1. orthorhombic ZrGeSi(021) surface [Cmcm]: r2SCAN surface energy σ 1.3 J m⁻²
2. rhombohedral Mg$_4$MnGe$_3$O$_{12}$(10$\bar{1}$1) surface [R$\bar{3}$]: r2SCAN+U surface energy σ 1.4 J m⁻²
3. Cu4CdZnGe2O8 [P1], (001) surface: r2SCAN surface energy σ 0.7 J m⁻²
4. orthorhombic SrNi$_4$B(001) surface [Pnma], spin-unpolarized: r2SCAN surface energy σ 1.2 J m⁻²
5. CaY3ZnGaSe8 [Pmn21], (021) surface: r2SCAN+rVV10 surface energy σ 0.7 J m⁻²
6. MoPt2-type WPt$_2$(013) surface: PBEsol surface energy σ 2.7 J m⁻²
7. epsilon-NbN(10$\bar{1}$0) surface [P6$_3$/mmc]: r2SCAN surface energy σ 1.4 J m⁻²
8. hexagonal Ta$_2$C(10$\bar{1}$1) surface [P6$_3$mc]: PBEsol surface energy σ 3.3 J m⁻²
9. Cu19O10 [P2/m], (010) surface: r2SCAN+U+rVV10 surface energy σ 0.8 J m⁻²
10. orthorhombic Ti$_2$GaAl$_4$Ge(110) surface [Cmmm]: PBEsol surface energy σ 1.5 J m⁻²
11. X1-La$_2$SiO$_5$(010) surface: r2SCAN surface energy σ 0.9 J m⁻²
12. Y2OsIr3 [R-3m], (01-15) surface: r2SCAN surface energy σ 2.2 J m⁻²
13. pyrochlore Er$_2$V$_2$O$_7$(110) surface: r2SCAN surface energy σ 1.2 J m⁻²
14. tetragonal ThNH(001) surface [P4/nmm]: r2SCAN surface energy σ 0.9 J m⁻²
15. monoclinic GaSi$_4$C$_4$N(100) surface [C2]: r2SCAN surface energy σ 2.5 J m⁻²
16. tetragonal ordered Na$_{1.5}$Li$_{1.5}$Sb(101) surface [P$\bar{4}$m2]: r2SCAN+rVV10 (remark: may be polar) surface energy σ 0.5 J m⁻²